First-principles data

Compound & Symmetry & Functional & Result & experiment \\
\hline
Al8 B1 C5 & R-3m & r2SCAN meta-GGA & reflectance at a wavelength of 450 nm 21 %; reflectance at a wavelength of 550 nm 15 %; reflectance at a wavelength of 633 nm 12 %; reflectance at a wavelength of 650 nm 12 % & - \\
Au4In2Ga intermetallic & Cmcm & r2SCAN meta-GGA & Au 5d partial density of states at the Fermi level per eV per Au atom 0.073; In 5s partial density of states at the Fermi level per eV per In atom 0.12; In 5p partial density of states at the Fermi level per eV per In atom 0.41; Ga 4s partial density of states at the Fermi level per eV per Ga atom 0.072; Ga 4p partial density of states at the Fermi level per eV per Ga atom 0.44 & - \\
CoU2F10·8H2O & P21/c & r2SCAN+U+rVV10 & energy above the hull (EAH) 0.0 meV per atom; theoretical density 4.31 g/cc; formation enthalpy with spin-orbit coupling -2.002 eV atom⁻¹ & density = 4.16 g/cm³ (monoclinic) \\
La3Mn4Si4 (lanthanum manganese silicide) & I-43m & r2SCAN meta-GGA & plasma energy ħω_p 2.04 eV; rms Fermi velocity ⟨v_F²⟩^(1/2) 2.67 ×10⁵ m/s; ρ·λ 33.6 ×10⁻¹⁶ Ω m² & - \\
Cu3Ag intermetallic & P4/mmm & r2SCAN meta-GGA & density of states at the Fermi level 0.28 per eV per atom & - \\
C10H18CuN2O8 & P21/c & r2SCAN+rVV10 & me*[010] 3.9 m_0 & - \\
Sc3NbAl8 intermetallic & R3m & r2SCAN meta-GGA & ρλ along the worst axis 45.8 ×10⁻¹⁶ Ω m² & - \\
CoIr2Te6 (cobalt iridium telluride) & C2/m & r2SCAN meta-GGA & density of states at the Fermi energy including spin-orbit interaction 0.27 per eV per atom & - \\
C15H11F3N2O2Pd & Cc & r2SCAN+rVV10 & average Bader volume per N atom 14.9 Å^3; average Bader volume per H atom 6.3 Å^3; average Bader volume per Pd atom 19.2 Å^3; average Bader volume per C atom 9.6 Å^3; average Bader volume per O atom 16.4 Å^3; average Bader volume per F atom 15.8 Å^3 & - \\
Zr3Ni7P4 (zirconium nickel phosphide) & C2/m & r2SCAN meta-GGA & average Bader volume per Zr atom 12.5 Å^3; average Bader volume per Ni atom 11.4 Å^3; average Bader volume per P atom 15.4 Å^3 & - \\
Cs2ScW3O12 (cesium scandium tungsten oxide) & R-3m & HSE06 hybrid DFT & computed spin-resolved band gap (one channel) 4.12 eV & - \\
BaSrCa2Au & P4/mmm & r2SCAN meta-GGA & hyperbolic spectral bandwidth Δ(ħω) 0.00 eV; average interband contribution to Im(ε) in the 800–2500 nm range 23 & - \\
Rb3EuV2O8 & P-3m1 & HSE06 hybrid DFT & computed minimum direct energy gap 3.49 eV & - \\
Ca2Ag4Zn5 intermetallic & Fmmm & r2SCAN meta-GGA & minimum Ag–Zn interatomic distance 2.63 Å; shortest Zn–Zn bond length 2.67 Å; minimum Ca–Ag interatomic distance 3.09 Å & - \\
LaNiIn2 intermetallic & Cmcm & r2SCAN meta-GGA & reflectance at a wavelength of 450 nm 53 %; reflectance at a wavelength of 550 nm 54 %; reflectance at a wavelength of 633 nm 54 %; reflectance at a wavelength of 650 nm 54 % & - \\
Zr5Pb3 & P63/mcm & r2SCAN meta-GGA & average Bader volume per Zr atom 19.1 Å^3; average Bader volume per Pb atom 31.2 Å^3 & - \\